DFT results

Formula  Symmetry  Method  Shortest distance between two atoms [Å]
Rb2SnZn2Te4  C2/m  HSE06 hybrid DFT  2.599
double perovskite Ca2MgO6W  -  HSE06 hybrid DFT  1.910